The Ti(Hf)× defect in TiZrHf2O8 (space group I-42m) (24-atom cell, chemical potentials of the pure elements) was studied in SevenNet-0 (machine-learned potential), where its defect formation energy equals 1.57 eV.
Within PBEsol, the (10-10) surface of InAlO3 (space group P63/mmc) (8.5 Å film) is found to have a γ_surf of 1.05 J/m^2.
The In(Cd) defect in Sn2Cd2AsP3 (space group C2) (1-in-8 replacement) was studied in r2SCAN, where its lattice parameter along the a axis equals 13.16 Å, its unit-cell edge length b equals 5.988 Å, its unit-cell edge length c equals 6.011 Å, its doped-site bond distance d_avg, averaged over the 4 nearest neighbours equals 2.606 Å and its atomic volume change ΔΩ/Ω0 equals 1.052 %.
Within HSE06@PBE, Na2CsBO3 (space group Pmmn) is found to have a calculated minimum direct energy gap of 5.055 eV.
SnRbCsIBr5 (space group Imm2) was studied in PET-OMAD-S (machine-learned potential), where its largest normal-mode wavenumber at the simulation cell's Brillouin-zone center equals 204.5 cm^-1 and its mixing energy relative to CsRbSnI6 and CsRbSnBr6 in the F-43m structure equals 5.212 meV per atom.
the (11-20) ZnCdS2 surface (space group P3m1) (3.9 Å thick film) was studied in r2SCAN, where its conduction band minimum below the vacuum level equals 3.41 eV.
Within r2SCAN, the (100) surface of Cu3Al (space group Pmmn) (6.3 Å film) is found to have a γ_surf of 1.50 J/m^2.
Within r2SCAN, the Si(As) defect (site 3 of 3) in In2PAs (space group P3m1) (16.7% Si-doped) is found to have a lattice parameter along the a axis of 4.230 Å, a unit-cell edge length c of 20.93 Å, a doped-site bond distance d_avg, averaged over the 4 nearest neighbours of 2.627 Å and an atomic volume change ΔΩ/Ω0 of -0.205 %.
The (010) face of hydrophilite (CaCl2) (13.0 Å thick film) was studied in PBEsol, where its ionisation energy equals 7.78 eV.
the (10-10) V2ZrN3 surface (space group P-3m1) (10.5 Å thick film) was studied in r2SCAN, where its γ_surf equals 1.85 J/m^2.
The Nb(W)× defect in WNbSi4 (space group Cmmm) (36-atom cell, chemical potentials of the pure elements) was studied in optB88-vdW (remark: doubtful: it includes the strain energy of another functional's geometry), where its defect formation energy equals -0.20 eV.
Within PBE, the (100) ferroelectric orthorhombic ZrO2 surface (8.0 Å thick film) is found to have an ionisation energy of 7.13 eV.
Cu6BrF2I3 (space group P31m) was studied in PBEsol (remark: doubtful: the cell and its end members may not have kept one structure), where its mixing energy relative to Cu2BrI and Cu2FI in the P3m1 structure equals 32.96 meV per atom.
Within PBE, the (11-20) Ga3PAsSb surface (space group P3m1) (8.1 Å thick film) (remark: doubtful: it includes the strain energy of another functional's geometry) is found to have a γ_surf of 0.44 J/m^2.
Within PET-MAD-S 1.6 (machine-learned potential), a neutral Hf vacancy in HfZr2N3 (space group P-3m1) (24-atom cell, from the pure elements) is found to have a defect formation energy of 2.54 eV.
the (111) SnNb3 surface (space group Pm-3m) (7.2 Å thick film) was studied in PBE, where its work function equals 4.23 eV.